First-principles data

With DFT-r2SCAN, we obtain for Ba2Au3Al4As (P-4m2, tetragonal) a bulk modulus K of 70 GPa.
With DFT-r2SCAN, we obtain for Na2NiCrF7 (Imma, orthorhombic) (under biaxial strain of -1% in the (001) plane) a net magnetic moment μ of 0.45 μB/atom.
With DFT-r2SCAN, we obtain for Pt3Ni4Ge4 (P3m1) (+0.8% uniaxial strain along [0001]) a mean atomic volume of 14.2 Å³ per atom.
Calculations on Pt3Fe4 (R3, rhombohedral) with DFT-PBEsol yield a net magnetic moment μ of 1.71 μB/atom.
Calculations on Ti2NbCo8Al (Fmmm) (-1% biaxial strain in the (001) plane) with PET-OMAD-S (machine-learned potential) yield an E_strain of 2.232 meV atom⁻¹ and a ⟨σ∥⟩ (tension positive) of -3.089 GPa.
With rev-vdW-DF2, we obtain for MgCd2Sn3O6 (P4mm, tetragonal) an E_form of -1.34 eV atom⁻¹.
Calculations on Li2Ga2SiS6 (Cc, monoclinic) with RS-DDH yield a calculated minimum direct band gap of 4.169 eV.
Calculations on HfSn3S4Se2Te2 (Cm, monoclinic) (under biaxial strain of -2.4% in the (001) plane) with DFT (LDA) yield a density of states within about 0.4 eV of the Fermi energy of 0.258 states/eV per atom.